compound & space group & functional & result \\
\hline
hafnium tin nitride (HfSnN$_2$) & R$\bar{3}$m & HSE06 & calculated minimum vertical gap between the valence and conduction bands 1.12 eV; calculated energy gap including spin-orbit interaction 0.09 eV \\
PbTa2O6 & C2/c & HSE06 & calculated minimum vertical gap between the valence and conduction bands 4.45 eV \\
Cd3Te2S & P3m1 & HSE06 & calculated minimum vertical gap between the valence and conduction bands 0.99 eV \\
Cs$_2$InAsTe & Ima2 & HSE06 & calculated minimum vertical gap between the valence and conduction bands 2.05 eV; calculated energy gap including spin-orbit interaction 2.02 eV \\
indium aluminum bismuth antimonide (In$_3$Al$_2$BiSb$_4$) & R3m & HSE06+D3 & calculated minimum vertical gap between the valence and conduction bands 0.78 eV; density 5.73 g cm⁻³; E$_{compound}$ − E$_{competing}$ phases 43 meV/atom \\
TiGeO$_4$ & P2/c & HSE06 & calculated minimum vertical gap between the valence and conduction bands 4.25 eV; calculated energy gap including spin-orbit interaction 3.94 eV \\
TlAuS & C2/m & HSE06 & calculated minimum vertical gap between the valence and conduction bands 1.35 eV \\
yttrium tantalum niobium oxide (YTaNb$_2$O$_6$) & Amm2 & HSE06 & calculated minimum vertical gap between the valence and conduction bands 2.27 eV; calculated energy gap including spin-orbit interaction 1.87 eV \\
BaMg2WN4 & P3121 & r2SCAN & calculated minimum vertical gap between the valence and conduction bands 2.99 eV \\
ZrGeO4 & I41/a & HSE06 & calculated minimum vertical gap between the valence and conduction bands 5.98 eV; calculated energy gap including spin-orbit interaction 5.82 eV; density 6.07 g cm⁻³; E$_{compound}$ − E$_{competing}$ phases -15 meV/atom \\
tin oxide (Sn$_4$O$_7$) & P2/m & HSE06 & calculated minimum vertical gap between the valence and conduction bands 1.94 eV \\
BeB$_2$CN$_4$ & Pmmn & HSE06 & calculated minimum vertical gap between the valence and conduction bands 3.87 eV; density 1.88 g cm⁻³; E$_{compound}$ − E$_{competing}$ phases 31 meV/atom \\
Be$_3$SiAs$_2$Te$_2$ & P$\bar{4}$m2 & HSE06 & calculated minimum vertical gap between the valence and conduction bands 1.23 eV \\
NaLiCa$_4$Sb$_2$O$_2$ & P$\bar{4}$m2 & HSE06 & calculated minimum vertical gap between the valence and conduction bands 1.81 eV \\
corundum-type Mg4Ta2O9 & P-3c1 & HSE06 & calculated minimum vertical gap between the valence and conduction bands 6.03 eV; calculated energy gap including spin-orbit interaction 5.97 eV; density 6.20 g cm⁻³; E$_{compound}$ − E$_{competing}$ phases -28 meV/atom \\
CsGe$_7$P$_{15}$ & R3m & HSE06 & calculated minimum vertical gap between the valence and conduction bands 1.51 eV \\